The (010) face of UTi2O6 [C2/m, monoclinic] (7.5 Å thin film) was studied in DFT-PBEsol, where its surface energy equals 0.91 J/m2.